DFT results

the reaction CH2OH* → CH2* + OH* on Ni-terminated δ-Ni2Si(100) (axes b < a < c); r2SCAN+rVV10//rev-vdW-DF2 (remark: the same calculation in rev-vdW-DF2 missed its lab check); energy barrier for the surface reaction from the adsorbed initial state: 0.57 eV
4H-CSi, antimony-for-silicon substitution, polytype 4H, site Si_h, q = +1, carrier scattering excluded, direction-averaged; PBEsol (partly with r2SCAN force constants) + T-matrix and Boltzmann transport (remark: the same calculation in r2SCAN missed its lab check on dopants that give free carriers; the defect's scattering is probably a little low; rough, as it's largely extrapolated to long waves; from a small supercell, whose images affect the defect strongly); phonon heat conductivity for 1 × 10²¹ defects per cubic centimeter at room temperature: 55.1 W/(m·K)
Si(100)-(2×1), with one OH and one H on each dimer, and every OH on the same side of the row, C atom (in C2H4O2; bonded to 2 O and C, and to Si of the surface) of reacted acetic acid (inserted into a surface Si-Si bond), coverage 0.85 per nm²; PBEsol ΔSCF on r2SCAN+rVV10 geometries (remark: not checked against measurements; other products may be lower); C 1s core-level shift with respect to C bound to 2 O and another C in gaseous AcOH: -3.43 eV
polar orthorhombic (Pca21) Hf₀.₅Zr₀.₅O₂ with Be on 9.38% of the cation sites and compensating vacancies on 4.69% of the O sites, zero stress, single Zr₁₅Hf₁₄Be₃O₆₁ SQS, single domain, axis 1 ∥ long axis, axis 3 ∥ P (fluorite reference); HSE06 hybrid DFT (remark: not checked against measurements); elastic constant C44: 74 GPa; elastic constant C55: 73 GPa; elastic constant C66: 90 GPa
CoSi₂(111) (bare, Si-Co-Si termination), C atom (in C6H16NSi; bonded to 3 H and C; one of 4 alike) of reacted SiH3(NiPr2) (split into C6H16NSi (on Co and Si) and H (on Co and Si)), adsorbed at an areal density of 0.91/nm²; r2SCAN ΔSCF on r2SCAN+rVV10 geometries (remark: its lab check passed, but had no case like this; other products may be lower); C 1s BE (vs. EF, one-point calibration to experiment): 284.32 eV
Mo(110), with half a layer of O in threefold hollows (2×1), C atom (bonded to 2 H, N and C) of intact adsorbed BuNH2, coverage 0.89 per nm²; PBEsol ΔSCF on r2SCAN+rVV10 geometries (remark: its lab check passed, but had no case like this); C 1s BE (vs. EF, one-point calibration to experiment): 285.84 eV
titanium silicide (TiSi₂) (Fddd, #70), fluorine interstitial, p(HF) = p(H₂) = 1 bar, assuming no compound formation; r2SCAN meta-GGA (remark: not checked against measurements); log10 of the equilibrium concentration of dissolved F in atoms per host atom at 100 °C: -39.4; log10 of the equilibrium concentration of dissolved F in atoms per host atom at 400 °C: -23.8; log10 of the equilibrium concentration of dissolved F in atoms per host atom at 800 °C: -16.4
gas-phase DI channel e⁻ + MoOClBr → 2e⁻ + MoOBr⁺ + Cl; B2GP-PLYP-D3(BJ)//ωB97X-D3(BJ) (remark: not checked against measurements); thermodynamic threshold (T = 0 K): 12.54 eV
cubic In₂O₃, complex of a vacancy on the oxygen sublattice and a hydrogen interstitial, charge +1, C1 symmetry, atom: the defect's H, with 4 In as neighbours; r2SCAN meta-GGA (remark: the H fills the vacancy); Einstein wavenumber ν̃_E in the stiffest direction with the remaining atoms held fixed: 1047 cm-1; Einstein wavenumber along the intermediate principal axis (all other atoms fixed): 765 cm-1; lowest principal Einstein frequency of the atom with the rest of the lattice held fixed: 602 cm-1
freestanding ZnO thin film with (101̄0) orientation and 6 cation layers derived from the wurtzite structure (P63mc), 2×1 slab, coverage of 2 HCl per 34 Å² on each face; LDA on r2SCAN+rVV10 geometries (remark: not checked against measurements); surface energy per unit area (mean of both faces, relative to the crystal and free HCl at 0 K): -0.77 J/m^2; energy above the bulk hexagonal wurtzite phase (P63mc) plus free HCl at 0 K: -134.8 meV per cation; E_ads per HCl on the clean slab (negative if exothermic): -1.998 eV
amorphous Si₃₆O₇₅H₆ cell representing SiO₂ with one OH per six silicon atoms, reaction Si-O + H2 → Si-H + H-O of one molecule with one Si-O bond, single site chosen for a low-energy product: bond length 1.63 Å, Si under attack with 4 O neighbors, departing O with 2 Si neighbors and a bond angle of 125°; transition-state theory on r2SCAN+rVV10 (remark: not checked against measurements; the glass is a bond-switching model; no tunnelling or back reaction); base-10 logarithm of the ZPE-inclusive rate prefactor in s⁻¹ at 25 °C: 12.4; decadic logarithm of the rate coefficient in s⁻¹ for a molecule in the site neighbouring the bond at 400 °C: -5.2; log₁₀ k_eff (effective rate per bond in s⁻¹, equilibrium with 1 bar gas, 400 °C): -13.0; base-10 logarithm of the ZPE-inclusive rate prefactor in s⁻¹ at 400 °C: 12.2; decadic logarithm of the rate coefficient in s⁻¹ for a molecule in the site neighbouring the bond at 900 °C: 2.0; log₁₀ k_eff (effective rate per bond in s⁻¹, equilibrium with 1 bar gas, 900 °C): -4.7
pristine NiSi(010) in the Pnma setting, where b is the smallest lattice parameter, reaction [C6H5N]H* + HfCl4 → [C6H5N]HfCl3* + HCl at a full inhibitor layer of aniline (bound by aniline → C6H6N* + H*; 2.7 per nm²), surface cell area 1.13 nm², p = 10 Pa; transition-state theory on rev-vdW-DF2//r2SCAN+rVV10 (remark: not checked against measurements; from a constrained structure, not a true saddle; other bonds change too; the slab has a lower form; with estimated vibrations); base-10 logarithm of the per-site net rate in s⁻¹ at 150 °C, assuming no competing reactions: -13.4; base-10 logarithm of the per-site net rate in s⁻¹ at 250 °C, assuming no competing reactions: -11.0; base-10 logarithm of the per-site net rate in s⁻¹ at 350 °C, assuming no competing reactions: -9.4
amorphous InGaZnO₄ (a-InGaZnO₄), O atom (of a hydroxyl; neighbours In at 2.13 Å (which has 5 O), In at 2.19 Å (6 O); H at 0.979 Å; 0.98 Å from the defect) at interstitial H (charge +1; as a hydroxyl; nearest metals Zn at 2.3 Å, In at 2.5 Å, In at 2.6 Å, Ga at 2.8 Å and Zn at 3.0 Å), broadened by 1 eV, energy scale aligned to the experimental peak of ZnO; r2SCAN with a full core hole (remark: such values missed their lab check; a learned potential made the glass); O K-edge absorption onset at a cross section of 0.25 Mb: 533.22 eV; O K-edge XAS intensity-weighted average energy (IWAE, 528–548 eV): 539.02 eV; photon energy of the 1st of 2 absorption maxima at the oxygen K edge: 535.6 eV; O K-edge NEXAFS peak energy (2nd peak out of 2): 539.9 eV
the gas-phase dissociation SiCl2(PMe3) → SiCl2 + PMe3; ωB97M-V//ωB97X-D3(BJ) (remark: not checked against measurements); dissociation energy at 0 K: 1.03 eV
amorphous In-Ga-Zn-O (In:Ga:Zn = 1:2:1), O atom (neighbours Zn at 1.90 Å (which has 5 O), Zn at 1.96 Å (4 O), In at 2.11 Å (6 O), In at 2.33 Å (5 O); 2.55 Å from the defect) at an O vacancy holding two H (charge 0; as two H on metals; the missing O was bonded to 1 In, 2 Ga and 1 Zn; nearest metals Zn at 1.9 Å, Ga at 2.0 Å, In at 2.2 Å, Ga at 3.0 Å and Ga at 3.2 Å); LAK on r2SCAN geometries (remark: such values missed their lab check; a learned potential made the glass; includes a lasting rearrangement of the glass); ¹⁷O C_Q: 1.79 MHz; asymmetry parameter η of the electric field gradient tensor: 0.73
polar orthorhombic (Pca21) Hf0.5Zr0.5O2 with Ge on 6.25% of the cation sites, (001) film at 0% biaxial strain, one quasi-random Hf15Zr15Ge2O64 cell, uniform polarization reversal through the tetragonal structure; HSE06 on r2SCAN+rVV10 geometries (remark: not checked against measurements; the tetragonal structure is distorted); polarization reversal barrier: 29.8 meV per formula unit
GaEt3 adsorbed on amorphous SiO2 with 4.1 OH per nm², molecularly adsorbed at 0.69 per nm²; r2SCAN+rVV10 (remark: one small patch, and a learned potential made the glass; the surface is metastable, as it has a lower form); shortest Ga_ads–O_surf bond distance: 2.35 angstrom; largest adsorption-induced change in Ga-C bond length: 0.028 angstrom
AlN (wurtzite), Zn content 4.17% and V content 2.08% of cation sites, cell relaxed to zero stress, single Al₄₅Zn₂VN₄₈ SQS, lowest-energy polarization inversion path found with no imposed uniformity, 48 f.u.; r2SCAN meta-GGA (remark: not checked against measurements); polarization reversal barrier: 87.0 meV per formula unit
Y,Sc-codoped polar orthorhombic (Pca2_1) ZrO₂ with Y on 3.12% and Sc on 3.12% of the cation sites and compensating vacancies on 1.56% of the O sites, no applied stress, one SQS realization with cell contents Zr₃₀YScO₆₃; DFT-LDA; mean static dielectric constant at fixed strain: 24.5; static k value along the long a-axis at fixed strain: 20.9; static relative permittivity εr along the b axis at constant strain: 26.1; static dielectric constant along the polar c axis at fixed strain: 26.4
gas-phase dissociative electron attachment e⁻ + Mo(MeCp)(CO)(NO) → Mo(CO)(NO)⁻ + MeCp; ωB97M-V//ωB97X-D3(BJ) (remark: not checked against measurements; spin-contaminated); thermodynamic threshold (T = 0 K): 3.39 eV
HfO₂ in the antipolar orthorhombic phase, space group Pbca (No. 61), film constrained in plane to the (011) net of the polar phase, biaxially strained by +1%, in its own energetically favored orientation; r2SCAN meta-GGA (remark: not checked against measurements); calculated band gap: 4.82 eV
Ir (Fm3̄m, #225), nitrogen interstitial; PBEsol + defect scattering theory; dρ_0/dc (c → 0): 3.82 μΩ cm per at.%
gaseous Te(NMe2)(OH), name: (dimethylamido)(hydroxo)tellurium; B2GP-PLYP-D3(BJ)//ωB97X-D3(BJ) (remark: not checked against measurements); IE_v: 8.10 eV; adiabatic ionization energy: 7.47 eV; adiabatic electron affinity Eea: 0.67 eV; negative-ion vertical detachment energy: 1.87 eV
ordered Hf₀.₅Zr₀.₅O₂ (P1̄, #2), chromium-for-hafnium substitution, alloy with ordered site occupancies; r2SCAN meta-GGA; on-site magnetic moment of Cr in the 0 charge state, integrated over the PAW sphere: 1.93 μ_B; on-site magnetic moment of Cr in the -1 charge state, integrated over the PAW sphere: 2.65 μ_B; on-site magnetic moment of Cr in the -2 charge state, integrated over the PAW sphere: 3.29 μ_B